First-principles data

Ga20Mo4Te (space group I4/m)
functional: DFT-r2SCAN
ħω_p: 3.14 eV
RMS Fermi velocity: 4.74 ×10⁵ m/s
product of electrical resistivity ρ and carrier mean free path λ: 26.3 ×10⁻¹⁶ Ω m²
plasma frequency along the direction where it is lowest: 2.19 eV
maximum plasma energy ħω_p: 4.46 eV
ρ × λ (best axis): 15.2 ×10⁻¹⁶ Ω m²

InRh2SbTa2 (space group I-42d)
functional: DFT-r2SCAN
effective mass of electrons: 0.39 m_e

In6Pd2Rh (space group P-3m1)
functional: DFT-r2SCAN
spectral position of the reflectivity minimum: 480 nm
reflectance at the dip: 48 %

GaN2Sc4Sn (space group P-6m2)
functional: DFT-r2SCAN
average Sc Bader charge: 1.61 e
average Ga Bader charge: -1.28 e
average Sn Bader charge: -1.12 e
average N Bader charge: -2.01 e

Rb2Pu3ZrO12 (space group Cm)
functional: r²SCAN shifted to the HSE06 gap
long-wavelength index of refraction: 2.21
electronic dielectric constant: 4.87
n at 589 nm: 2.57
birefringence in the long-wavelength limit: 0.170
birefringence at 589 nm: 0.386
direct optical absorption onset E_onset at 1 μm⁻¹: 2.15 eV

CeRhGe (space group Pnma)
functional: DFT-r2SCAN
cerium site moment: 0.75 μB

As3PtSe4Y8 (space group R-3m)
functional: DFT-r2SCAN
incompressibility K: 72.6 GPa

InMnTe3Ti (space group P21/m)
functional: DFT-HSE06
calculated electronic band gap: 0.79 eV

AcAsOZn (space group P4/nmm)
functional: r²SCAN shifted to the HSE06 gap
no(589 nm): 3.30
real part of the refractive index for E ∥ c at 589 nm: 2.93

CaPdSn4 (space group Cmmm)
functional: DFT-r2SCAN
interband ε2 at 3 eV: 10
interband ε2 at 5 eV: 5.6

ThRuGa2 (space group P21/m)
functional: DFT-r2SCAN
E_form: -0.63 eV per atom

As4Ba3Pd4 (space group C2/m)
functional: DFT-r2SCAN
Ba 5d partial density of states at the Fermi level per eV per Ba atom: 0.33
Pd 4d partial density of states at the Fermi level per eV per Pd atom: 0.42
As 4s partial density of states at the Fermi level per eV per As atom: 0.031
As 4p partial density of states at the Fermi level per eV per As atom: 0.54